Calculations on the reaction TaCp(CO)4(g) + 9/2 [Al(CH3)2Cl]2(g) + 5 H2(g) → Al3Ta(s) + 6 Al(CH3)3(g) + CpH(g) + 4 CO(g) + 9 HCl(g) with ωB97M-V with measured sublimation enthalpies and rev-vdW-DF2's formation energy of the solid (remark: this method missed its lab check) yield a reaction enthalpy at 298 K of 17.97 eV. With ωB97M-V with measured sublimation enthalpies, we obtain for the deposition of Mo(s) from MoI<sub>4</sub>(g) and 4/3 NH<sub>3</sub>(g), releasing 2/3 N<sub>2</sub>(g) and 4 HI(g) (remark: this method missed its lab check) a reaction enthalpy at 298 K of 0.41 eV. With ωB97M-V with measured sublimation enthalpies and rev-vdW-DF2's formation energy of the solid, we obtain for the reaction Pt(MeCp)(CH3)3(g) + 2 SiH3Cl(g) → PtSi(s) + cyclo[C(CH2)CHCHCHCH](g) + SiCl2(g) + 3/2 C2H4(g) + 5 H2(g) (remark: this method missed its lab check) a reaction enthalpy at 298 K of 0.78 eV. With ωB97M(2) with measured sublimation enthalpies and rev-vdW-DF2's formation energy of the solid, we obtain for the reaction of Ni(CO)<sub>4</sub>(g) with Si<sub>2</sub>H<sub>6</sub>(g) to give NiSi<sub>2</sub>(s), 4 CO(g) and 3 H<sub>2</sub>(g) (remark: the same calculation in ωB97M-V missed its lab check) a reaction enthalpy at 298 K of 2.39 eV. Calculations on the reaction Ir(C2H4)2(acac)(g) + 47/4 O2(g) → Ir(s) + 9 CO2(g) + 15/2 H2O(g) (acac: acetylacetonate) with CCSD(T) with measured sublimation enthalpies yield a reaction enthalpy at 298 K of -53.27 eV. With ωB97M-V with measured sublimation enthalpies and rev-vdW-DF2's formation energy of the solid, we obtain for the reaction Ti(CH3)Cl3(g) + 21/2 SiH2Cl2(g) → TiSi2(s) + SiCl3CH3(g) + 6 SiHCl3(g) + 3/2 SiCl2(g) + 15/2 H2(g) (remark: this method missed its lab check) a reaction enthalpy at 298 K of -0.46 eV. Calculations on the reaction 2 Ir(EtCp)(cod)(g) + 9 Al(N(CH3)2)3(g) → Ir2Al9(s) + 27 CH3NCH2(g) + 15 C2H4(g) + 9/2 H2(g) (cod: 1,5-cyclooctadiene) with ωB97M-V with measured sublimation enthalpies and rev-vdW-DF2's formation energy of the solid (remark: this method missed its lab check) yield a reaction enthalpy at 298 K of 37.53 eV. With ωB97M-V with measured sublimation enthalpies and rev-vdW-DF2's formation energy of the solid, we obtain for the reaction Ru(dmbd)(CO)3(g) + 6 Al(C2H5)3(g) → RuAl6(s) + dmbd(g) + 9 C2H4(g) + 9 C2H6(g) + 3 CO(g) (dmbd: 2,3-dimethylbutadiene) (remark: this method missed its lab check) a reaction enthalpy at 298 K of 1.06 eV. With CCSD(T) with measured sublimation enthalpies and rev-vdW-DF2's formation energy of the solid, we obtain for the reaction Ti(N(CH3)2)4(g) + 1/2 [AlI3]2(g) + 3/2 H2(g) → TiAl(s) + 2 HN(CH3)2(g) + 2 CH3NCH2(g) + 3 HI(g) a reaction enthalpy at 298 K of 6.49 eV. With CCSD(T) with measured sublimation enthalpies and rev-vdW-DF2's formation energy of the solid, we obtain for the reaction Rh(C2H4)2Cp(g) + 3/2 SiH2Cl2(g) → RhSi(s) + CpH(g) + 1/2 SiCl2(g) + 2 C2H4(g) + 2 HCl(g) a reaction enthalpy at 298 K of 0.66 eV. With ωB97M-V with measured sublimation enthalpies and rev-vdW-DF2's formation energy of the solid, we obtain for the reaction 3 Ir(acac)3(g) + 5 SiH3N(CH3)2(g) → Ir3Si5(s) + 9 CH3CHCH2(g) + 9 CH2CO(g) + 1/4 C2H4(g) + 9/2 CO2(g) + 5 HCN(g) + 15 H2(g) (acac: acetylacetonate) (remark: this method missed its lab check) a reaction enthalpy at 298 K of 16.89 eV. With ωB97M(2) with measured sublimation enthalpies and rev-vdW-DF2's formation energy of the solid, we obtain for the reaction Ru(acac)3(g) + 4 SiH2I2(g) → RuSi(s) + SiI4(g) + 3 CH3CHO(g) + 2 CH3CCH(g) + 2 SiI2(g) + 3 CO(g) + 9/2 H2(g) (acac: acetylacetonate) (remark: the same calculation in ωB97M-V missed its lab check) a reaction enthalpy at 298 K of 8.03 eV. Calculations on the reaction 2 WOF4(g) + 3 SiHCl3(g) + 3 H2(g) → W(s) + WO2F2(g) + 3 SiF2(g) + 9 HCl(g) with ωB97M-V with measured sublimation enthalpies (remark: this method missed its lab check) yield a reaction enthalpy at 298 K of 6.30 eV. Calculations on the reaction RhH(PF3)4(g) + 2 Al(CH3)2Cl(g) → RhAl(s) + Al(CH3)Cl2(g) + 4 PF3(g) + 2 CH3(g) + CH4(g) with ωB97M(2) with measured sublimation enthalpies and rev-vdW-DF2's formation energy of the solid (remark: the same calculation in ωB97M-V missed its lab check) yield a reaction enthalpy at 298 K of 3.11 eV. With CCSD(T) with measured sublimation enthalpies, we obtain for the reaction Ru(C2H5)Cp(CO)2(g) + 16 H2O(g) → Ru(s) + 9 CO2(g) + 21 H2(g) a reaction enthalpy at 298 K of 6.23 eV. Calculations on the reaction WCl5(g) + 9/2 SiH3CH3(g) → WSi2(s) + 5/2 SiCl2(g) + 27/4 H2(g) + 9/2 CH3(g) with ωB97M(2) with measured sublimation enthalpies and rev-vdW-DF2's formation energy of the solid (remark: the same calculation in ωB97M-V missed its lab check) yield a reaction enthalpy at 298 K of 8.49 eV. With ωB97M-V with measured sublimation enthalpies and rev-vdW-DF2's formation energy of the solid, we obtain for the reaction 3 Mo((CH3)3CN)2(N(CH3)2)2(g) + SiH3CH3(g) → Mo3Si(s) + 6 CH3C(CH2)CH3(g) + 6 CH3NCH2(g) + HCN(g) + 17/2 H2(g) + 5/2 N2(g) (remark: this method missed its lab check) a reaction enthalpy at 298 K of 5.63 eV. With ωB97M-V with measured sublimation enthalpies and rev-vdW-DF2's formation energy of the solid, we obtain for the reaction 2 Ni(Me-amd)2(g) + SiH3CH3(g) → Ni2Si(s) + 2 HMe-amd(g) + 2 CH3NCCH2(g) + 2 CH2NH(g) + 3/2 H2(g) + CH3(g) (HMe-amd: N,N'-dimethylacetamidine, Me-amd: N,N'-dimethylacetamidinate) (remark: this method missed its lab check) a reaction enthalpy at 298 K of 2.76 eV. Calculations on the reaction RhCp(CO)2(g) + 5/2 N2O(g) → Rh(s) + 3/4 CpH(g) + CO2(g) + 9/4 CO(g) + 5/2 N2(g) + 1/4 H2O(g) with ωB97M(2) with measured sublimation enthalpies (remark: the same calculation in ωB97M-V missed its lab check) yield a reaction enthalpy at 298 K of -6.44 eV. With ωB97M-V with measured sublimation enthalpies and rev-vdW-DF2's formation energy of the solid, we obtain for the reaction TaI5(g) + 9/2 SiH3N(CH3)2(g) → TaSi2(s) + 9/2 CH3NCH2(g) + 5/2 SiI2(g) + 9 H2(g) (remark: this method missed its lab check) a reaction enthalpy at 298 K of 7.38 eV. Calculations on the reaction Nb(CH3)3Cl2(g) + 37/4 SiH2Cl2(g) → NbSi2(s) + 17/4 SiCl4(g) + 3 SiH3CH3(g) + 3 H2(g) + 7/2 HCl(g) with CCSD(T) with measured sublimation enthalpies and rev-vdW-DF2's formation energy of the solid yield a reaction enthalpy at 298 K of -2.13 eV. Calculations on the reaction 4 Ru(tmm)(CO)3(g) + 95/3 Al(CH3)3(g) + 16/3 H2(g) → Ru4Al13(s) + 56/3 AlH(CH3)2(g) + 8 C2H2(g) + 12 CO(g) + 173/3 CH3(g) (tmm: trimethylenemethane) with CCSD(T) with measured sublimation enthalpies and rev-vdW-DF2's formation energy of the solid yield a reaction enthalpy at 298 K of 118.64 eV. With ωB97M(2) with measured sublimation enthalpies and rev-vdW-DF2's formation energy of the solid, we obtain for the reaction MoH2Cp2(g) + 2 SiH2I2(g) → MoSi2(s) + CpH(g) + 5/2 C2H2(g) + 5/2 H2(g) + 4 I(g) (remark: the same calculation in ωB97M-V missed its lab check) a reaction enthalpy at 298 K of 10.25 eV. With CCSD(T) with measured sublimation enthalpies and rev-vdW-DF2's formation energy of the solid, we obtain for the reaction 2 Rh(CH2CHCH2)(CO)2(g) + 5 Al(CH3)3(g) → Rh2Al5(s) + 21/2 C2H2(g) + 4 CO(g) + 17 H2(g) a reaction enthalpy at 298 K of 22.44 eV.